DFT results

* SiO2 (P63/mmc, no. 194): HSE06 computed energy band gap 7.30 eV [measured: SiO2 (quartz, P3121): band gap 9.0 eV (approximate)]